Computed values

Task: estimate the ωB97M-V/SMD//B3LYP-D4 result for water-solvated SiF3-GeH3 (bond at the dash intact, prior to any attack).
Answer: Wiberg bond index (WBI) for the Si-Ge bond to the departing group 0.94, IAO partial charge of the central Si 1.71 e, leaving Ge atom charge (IAO) 0.20 e, orbital energy of the HOMO -11.028 eV and orbital energy of the possibly diffuse LUMO 0.856 eV

Q: What does ωB97M-V/SMD//B3LYP-D4 give for the first intermediate in the aqueous cleavage of the Si-Ge bond of Si(OSiH3)2(GeH3)-GeH3 (a cluster model of SiGe under its native oxide) by F⁻ (3 further explicit waters, etchant at 1 mol/L, associative path; at this point: adduct)?
A: The Wiberg bond index (WBI) for the Si-Ge bond to the departing group is 0.89, the IAO partial charge of the central Si is 1.19 e, the leaving Ge atom charge (IAO) is 0.14 e and the Wiberg bond order of the new Si–F bond is 0.39.

Q: What does ωB97M-V/SMD//B3LYP-D4 give for the second transition state for Si–Ge bond cleavage by aqueous F⁻ in the SiGe cluster model SiH2(OH)-GeH3 (3 further explicit waters, etchant at 1 mol/L, associative path; at this point: Si-Ge breaks)?
A: The Wiberg bond index (WBI) for the Si-Ge bond to the departing group is 0.28, the IAO partial charge of the central Si is 1.34 e and the leaving Ge atom charge (IAO) is -0.31 e.

Task: estimate the ωB97M-V/SMD//B3LYP-D4 result for Si(GeH3)2(OH)-GeH3 (SiGe cluster model) + F⁻ at TS1 of aqueous Si-Ge bond cleavage (3 further explicit waters, etchant at 1 mol/L, associative path; at this point: Si-F forms).
Answer: Wiberg bond index (WBI) for the Si-Ge bond to the departing group 0.92, IAO partial charge of the central Si 0.78 e, leaving Ge atom charge (IAO) 0.18 e and Wiberg bond index of the forming Si–F bond 0.19

Q: What does ωB97M-V/SMD//B3LYP-D4 give for the first intermediate species in the splitting of the Si–Ge linkage of SiH(OH)2–GeH3 (a molecular cluster model of SiGe) by HF attack in water (3 further explicit waters, etchant at 1 mol/L, associative path; at this point: adduct)?
A: The Wiberg bond index (WBI) for the Si-Ge bond to the departing group is 0.88, the IAO partial charge of the central Si is 1.33 e, the leaving Ge atom charge (IAO) is 0.11 e and the Wiberg bond order of the new Si–F bond is 0.43.

Q: What does ωB97M-V/SMD//B3LYP-D4 give for the Si(GeH3)(OH)2-GeH3 cluster model of SiGe at the second transition state of Si–Ge bond hydrolysis by liquid water (3 further explicit waters, in pure water, associative path; at this point: Si-Ge breaks)?
A: The Wiberg bond index (WBI) for the Si-Ge bond to the departing group is 0.38, the IAO partial charge of the central Si is 1.41 e and the leaving Ge atom charge (IAO) is -0.26 e.

Q: What does ωB97M-V/SMD//B3LYP-D4 give for the first transition state in the aqueous oxidation of the Si-Ge bond of Si(GeH3)3-GeH3 (a cluster model of SiGe) by HO2⁻ (3 further explicit waters, etchant at 1 mol/L, multistep oxidation; at this point: Si-O forms)?
A: The Wiberg bond index (WBI) for the Si-Ge bond to the departing group is 0.97, the IAO partial charge of the central Si is 0.16 e, the leaving Ge atom charge (IAO) is 0.25 e and the Wiberg bond index of the forming Si–O bond is 0.16.

Q: What does ωB97M-V/SMD//B3LYP-D4 give for the intermediate in the aqueous cleavage of the Si-Ge bond of SiHF2-GeH3 (a cluster model of SiGe) by water (3 further explicit waters, in pure water, associative path; at this point: adduct)?
A: The Wiberg bond index (WBI) for the Si-Ge bond to the departing group is 0.89, the IAO partial charge of the central Si is 1.36 e, the leaving Ge atom charge (IAO) is 0.12 e and the Wiberg bond order of the new Si–O bond is 0.65.

Task: estimate the ωB97M-V/SMD//B3LYP-D4 result for the intermediate in the aqueous oxidation of the Si-Ge bond of SiH2(OH)-GeH3 (a cluster model of SiGe) by HO2⁻ (3 further explicit waters, etchant at 1 mol/L, multistep oxidation; at this point: adduct).
Answer: Wiberg bond index (WBI) for the Si-Ge bond to the departing group 0.90, IAO partial charge of the central Si 0.93 e and leaving Ge atom charge (IAO) 0.10 e

Task: estimate the ωB97M-V/SMD//B3LYP-D4 result for the first transition state in the aqueous oxidation of the Si-Ge bond of Si(GeH3)(OH)2-GeH3 (a cluster model of SiGe) by H2O2 with H3O⁺ (3 further explicit waters, etchant at 1 mol/L, its parts already together, multistep oxidation; at this point: Si-O forms and 2 H transfers).
Answer: Wiberg bond index (WBI) for the Si-Ge bond to the departing group 0.92, IAO partial charge of the central Si 1.07 e, leaving Ge atom charge (IAO) 0.18 e and Wiberg bond index of the forming Si–O bond 0.22

Task: estimate the ωB97M-V/SMD//B3LYP-D4 result for the first intermediate in the aqueous cleavage of the Si-Ge bond of Si(OSiH3)(GeH3)2-GeH3 (a cluster model of SiGe under its native oxide) by HF2⁻ (3 further explicit waters, etchant at 1 mol/L, associative path; at this point: adduct).
Answer: Wiberg bond index (WBI) for the Si-Ge bond to the departing group 0.93, IAO partial charge of the central Si 0.71 e, leaving Ge atom charge (IAO) 0.18 e and Wiberg bond order of the new Si–F bond 0.28

Q: What does ωB97M-V/SMD//B3LYP-D4 give for the transition state in the aqueous oxidation of the Si-Ge bond of SiH(GeH3)2-GeH3 (a cluster model of SiGe) by H2O2 (3 further explicit waters, etchant at 1 mol/L, one-step oxidation; at this point: Si-O forms, Ge-O forms, Si-Ge breaks, O-O breaks and 3 H transfers)?
A: The Wiberg bond index (WBI) for the Si-Ge bond to the departing group is 0.68, the IAO partial charge of the central Si is 0.53 e, the leaving Ge atom charge (IAO) is 0.19 e and the Wiberg bond index of the forming Si–O bond is 0.49.